{"compound": "Ru", "space_group": "P63/mmc", "system": "pair of substitutional copper (replacing ruthenium) and interstitial nitrogen atoms, 96-site supercell, pair separation 2.02 Å, 2 common host neighbors, N coordinated by 5 Ru", "method": "RPBE on rescaled r2SCAN geometries", "remark": "not checked against measurements", "binding energy (positive if they attract) [eV]": 0.266}
{"compound": "Cu", "space_group": "Fm-3m", "system": "substitutional Mn-S pair (both on Cu sites), supercell of 108 sites, pair distance 2.50 Å, ideal sites 2.53 Å apart, 4 shared host neighbours", "method": "PBEsol on rescaled r2SCAN geometries", "remark": "the same calculation in r2SCAN missed its lab check on indium's pairs in Cu and Ag", "binding energy (positive if they attract) [eV]": 0.115}
{"compound": "Al", "space_group": "Fm-3m", "system": "pair of oxygen interstitials, supercell: 108 sites, separation: 3.35 Å, shared host neighbors: none, Al neighbors of each O: 4", "method": "RPBE on rescaled r2SCAN geometries", "remark": "not checked against measurements; may not be converged with the k-mesh", "binding energy (positive if they attract) [eV]": 0.035}
{"compound": "Mo", "space_group": "Im-3m", "system": "interstitial-substitutional H-P pair (P on the Mo site), supercell size: 108 sites", "method": "r²SCAN", "remark": "not checked against measurements", "binding energy (of the most stable configuration found, positive if they attract) [eV]": 0.055}
{"compound": "Ni1 Si1", "space_group": "Pnma", "system": "Al_Si–Al_Si defect pair, isostructural with MnP, 96 sites per supercell, pair at 2.98 Å with a nominal site separation of 3.16 Å, coordination shells sharing 2 host atoms", "method": "RPBE on rescaled r2SCAN geometries", "remark": "not checked against measurements", "binding energy (positive if they attract) [eV]": 0.014}